DFT results

Calculations on the reaction O-H* + Hf(MeCp)2Me(OMe) → O-Hf(MeCp)2(OMe)* + CH4 (Hf(MeCp)2Me(OMe) = methoxo(methyl)bis(methylcyclopentadienyl)hafnium) at a full inhibitor layer of ethanol (bound by EtOH + OH* → C2H5O* + H2O; 5.9 per nm²) on a-HfO2 (6.7 OH/nm²) (10 Pa gas pressure, 1.19 nm² cell) with transition-state theory on rev-vdW-DF2//r2SCAN+rVV10 (remark: not checked against measurements; a higher saddle may lie on the way; a surface atom is drawn up, over an unknown barrier; an unconfirmed saddle; one patch of a glass that a learned potential made; with estimated vibrations) yield a log10 of the site-normalised net rate (s⁻¹) at 150 °C, parallel reactions not considered of -35.2, a log10 of the site-normalised net rate (s⁻¹) at 250 °C, parallel reactions not considered of -29.4 and a log10 of the site-normalised net rate (s⁻¹) at 350 °C, parallel reactions not considered of -25.4.

With transition-state theory on r2SCAN+rVV10, we obtain for the reaction [C10H22Si]H* + RuO4 → [C10H22Si]ORuO2(OH)* at a full inhibitor layer of (dimethylamino)dimethyl(octyl)silane (bound by SiMe2(nOct)(NMe2) + H* → SiC10H23* + C2H7N; 2.8 per nm²) on amorphous SiO2 with 4.1 OH per nm² (1.45 nm² cell, gas at 10 Pa) (remark: not checked against measurements; one patch of a glass that a learned potential made; the reference layer relaxed to a lower form; the slab has a lower form; with estimated vibrations) a log10 of the site-normalised net rate (s⁻¹) at 150 °C, parallel reactions not considered of -3.8, a log10 of the site-normalised net rate (s⁻¹) at 250 °C, parallel reactions not considered of -2.9 and a log10 of the site-normalised net rate (s⁻¹) at 350 °C, parallel reactions not considered of -2.5.

Calculations on the reaction [C6H6N]* + Si2Cl6 → Cl* + [C6H6N]Si(SiCl3)Cl2 at a full inhibitor layer of aniline (bound by aniline → C6H6N* + ½ H2; 4.5 per nm²) on TiN(100) (clean surface) (10 Pa gas pressure, 1.78 nm² cell) with transition-state theory on r2SCAN+rVV10 (remark: not checked against measurements; a higher saddle may lie on the way; its electronic state is in doubt; other bonds change too; with estimated vibrations) yield a log10 of the site-normalised net rate (s⁻¹) at 250 °C, parallel reactions not considered of -22.7, a log10 of the site-normalised net rate (s⁻¹) at 400 °C, parallel reactions not considered of -18.0 and a log10 of the site-normalised net rate (s⁻¹) at 550 °C, parallel reactions not considered of -14.9.

Calculations on the reaction CoCp(CO)2 → Co(C5H5)(CO)* + CO* (CoCp(CO)2 = dicarbonyl(cyclopentadienyl)cobalt) at a full inhibitor layer of butanethiol (bound by BuSH → C4H9S* + ½ H2; 6.1 per nm²), less one molecule per cell, on clean Cu(111) (10 Pa gas pressure, 1.48 nm² cell) with transition-state theory on optB88-vdW//r2SCAN+rVV10 (remark: not checked against measurements; the product can fall back, so it assumes a further step that takes 1 s; the top may be a constrained point on the way into the layer; with estimated vibrations) yield a log10 of the site-normalised net rate (s⁻¹) at 150 °C, parallel reactions not considered of -29.2, a log10 of the site-normalised net rate (s⁻¹) at 250 °C, parallel reactions not considered of -26.2 and a log10 of the site-normalised net rate (s⁻¹) at 350 °C, parallel reactions not considered of -24.1.

With transition-state theory on optB88-vdW//r2SCAN+rVV10, we obtain for the reaction C4H7O2* + H2O → nPrCOOH + OH* at a full inhibitor layer of butanoic acid (bound by nPrCOOH → C4H7O2* + ½ H2; 6.3 per nm²) on clean Ru(0001) (10 Pa gas pressure, 1.57 nm² cell) (remark: r2SCAN+rVV10 missed its lab check on layers' densities and losses; includes a rearrangement of the surface; the saddle may be that of another motion) a log10 of the site-normalised net rate (s⁻¹) at 150 °C, parallel reactions not considered of -10.3, a log10 of the site-normalised net rate (s⁻¹) at 250 °C, parallel reactions not considered of -6.9, a log10 of the site-normalised net rate (s⁻¹) at 350 °C, parallel reactions not considered of -4.6 and a log10 of the site-normalised net rate (s⁻¹) at 450 °C, parallel reactions not considered of -3.0.